Simulation summary

Hf5Zn (space group P-62m) was studied in GGA-PBEsol, where its in-plane ρ_0 × λ (⊥ c) equals 48.71 10⁻¹⁶ Ω m², its ρ_0 × λ (∥ c) equals 30.54 10⁻¹⁶ Ω m², its ν_H equals 0.284, its polycrystalline longitudinal sound velocity equals 3.758 km/s, its polycrystalline transverse sound velocity equals 2.065 km/s and its Debye temperature from elastic wave velocities equals 251.3 K. ScBr2I (space group C2/m, No. 12) (at the lattice parameters of TlBr2I) was studied in r²SCAN+rVV10 (remark: doubtful: the gap is so narrow that the bands may be crossed or inverted), where its calculated E_g^dir equals 0.153 eV. Within r²SCAN, VCu (space group Pmma, No. 51) is found to have an E_f of 0.1 eV atom⁻¹. Cs4Au2PAs (space group Amm2, No. 38) was studied in r²SCAN (remark: doubtful), where its relative permittivity ε_r (electronic contribution, averaged over directions) equals 6.307 and its mean long-wavelength refractive index equals 2.511. HfVSe2Te2 (space group P-6m2, No. 187) was studied in r²SCAN+rVV10, where its volume per atom equals 25 Å³/atom. Within PET-OMat-S (machine-learned potential), CuIn2PSe2 (space group I-4m2, No. 119) is found to have a single-crystal elastic constant C44 of 33.26 GPa, a ν_H of 0.308, a polycrystalline longitudinal sound velocity of 4.109 km/s, a polycrystalline transverse sound velocity of 2.166 km/s and a Debye temperature from elastic wave velocities of 244.3 K. Within HSE, YSc2AlN4 (space group R-3m, No. 166) is found to have a calculated E_g^dir of 2.352 eV. Within r²SCAN, ZrNiCu4 (space group F-43m, No. 216) (at the lattice parameters of ZrAuCu4) is found to have a dimensionless electron–phonon coupling λ_el-ph of 0.151 and a 300 K electron mean free path of 10.99 nm. Within PET-OMAD-S (machine-learned potential), TaNbCu3Al3 (space group P4mm, No. 99) (+3% biaxial strain parallel to (001)) is found to have a softest optical mode frequency at q = 0 (negative if unstable) of 101.1 cm^-1. Zn2CdHgS3Se (space group Amm2, No. 38) (+2.25% biaxial strain parallel to (100)) was studied in GGA-PBEsol, where its volume per atom equals 23 Å³/atom. Within PET-OMAD-S (machine-learned potential), W2ZrTiN4 (space group P3m1, No. 156) is found to have an E_f of -1.0 eV atom⁻¹. AuSeH (space group P-1) was studied in LDA, where its average DOS within approximately ±0.2 eV of the Fermi level equals 0.076 states/eV per atom. ZrW2N3 (space group R32, No. 155) was studied in r²SCAN, where its basal-plane ρ_e-ph at 300 K equals 42.26 micro-ohm cm, its c-axis electron-phonon resistivity at 300 K equals 67.22 micro-ohm cm, its dimensionless electron–phonon coupling λ_el-ph equals 0.791 and its 300 K electron mean free path equals 3.035 nm. Within GGA-PBEsol, Ta2Zr3 (space group Fmmm, No. 69) is found to have a volume per atom of 20 Å³/atom. Within GGA-PBEsol, Sc4N3 (space group I4/mmm) is found to have a calculated band gap E_g of 0.0 eV. RuPdNi2Ge2 (space group P4mm, No. 99) was studied in HSE03, where its calculated band gap E_g equals 0.0 eV. TiNb2Ga (space group P42/mmc) was studied in optB88-vdW, where its calculated band gap E_g equals 0.0 eV. Within AM05, Pb2Zn3CdO6 (space group C2, No. 5) is found to have a hole conductivity effective mass (directional harmonic mean) of 0.844 m₀. La2Rh4NiPdB2 (space group I4/mmm, No. 139) (uniaxial [001] strain of -1.5%) was studied in r²SCAN+rVV10+SOC, where its volume per atom equals 15 Å³/atom. W2MoNi (space group P4/mmm, No. 123) was studied in AM05, where its average DOS within approximately ±0.2 eV of the Fermi level equals 0.825 states/eV per atom and its mean Fermi speed equals 5.184 10⁵ m/s. Within PET-MAD-S 1.6 (machine-learned potential), MoWS6 (space group C2/m) is found to have a Debye temperature from elastic wave velocities of 410.1 K. zinc-blende GaSb (space group F-43m) (+4.5% shear strain between [110] and [001]) was studied in revTPSS, where its E_strain equals 6.912 meV atom⁻¹ and its shear stress τ equals 1.685 GPa. KTaF6 (space group Fm-3m, No. 225) (at the lattice parameters of RbTaF6) was studied in B3PW91, where its calculated E_g^dir equals 8.817 eV. Within HSE, Ga5BSb6 (space group Pmm2, No. 25) is found to have a calculated band gap E_g of 0.7 eV. Hg2SnPbAs4 (space group I-42m, No. 121) (at the lattice parameters of Hg2SnGeAs4) was studied in GGA-PBEsol, where its average DOS within approximately ±0.2 eV of the Fermi level equals 0.141 states/eV per atom. LiRuF6 (space group P312) was studied in r²SCAN-L, where its magnetic moment per atom equals 0.4 Bohr magnetons per atom. Within GGA-PBEsol, Al3PAs2 (space group P3m1, No. 156) is found to have a single-crystal elastic constant C13 of 40.78 GPa, a single-crystal elastic constant C33 of 149.1 GPa, a single-crystal elastic constant C44 of 36.44 GPa, a ν_H of 0.272, an empirical Vickers hardness estimate of 6.252 GPa and a polycrystalline longitudinal sound velocity of 6.343 km/s. Within r²SCAN, Al3BN2P2 (space group P3m1) is found to have a cell parameter a of 3.299 angstrom, a c of 11.14 angstrom, a density of 2.874 g cm⁻³ and an average nearest-neighbor distance of 1.898 angstrom. Ta2RuCN2 (space group Pm) was studied in HSE, where its calculated band gap E_g equals 0.0 eV. HfThSi2O8 (space group I-4m2, No. 119) was studied in GGA-PBEsol, where its volume per atom equals 12 Å³/atom. BaPdBiO6 (space group P312, No. 149) was studied in rev-vdW-DF2, where its average DOS within approximately ±0.2 eV of the Fermi level equals 0.983 states/eV per atom. Within DD-RSH-CAM, ordered Rb0.5K1.5S (space group P-4m2, No. 115) is found to have a calculated band gap E_g of 4.4 eV.